Simulation summary

Q: What does r2SCAN+rVV10 give for Pr2O2Te (praseodymium oxytelluride) (I4/mmm)?
A: The bulk modulus K is 79 GPa.

Task: estimate the r²SCAN result for alpha-Rh2As.
Answer: average volume per atom 15 Å³ per atom

Task: estimate the HSE06 result for LaRhS3 (Pnma).
Answer: theoretical smallest valence-to-conduction band separation at the same k-point 1.24 eV and ρ 5.81 g/cc

Task: estimate the r²SCAN result for Sr3TeS2 (P-3m1).
Answer: ρ 4.10 g/cc, energy relative to competing phases 37 meV per atom and cohesion energy 4.55 eV per atom

Task: estimate the r2SCAN+U result for MnCrAsO6 (P-421m).
Answer: formation enthalpy -1.8 eV per atom

Task: estimate the a study of an altermagnet's splitting in HSE06 (with r2SCAN+rVV10's k-mesh correction) result for BaFeO2(OH) (Ima2) (remark: from a coarse k-mesh).
Answer: average altermagnetic splitting ⟨ΔE⟩ from HSE06 0.030 eV

Task: estimate the PET-OMAD result for PbCd4HfO8 (P2/m).
Answer: (∂P/∂T)_V at 300 K (MLIP) 4.91 MPa/K

Q: What does r²SCAN give for RhPtSi2 (P21/m)?
A: The bulk modulus K is 205 GPa.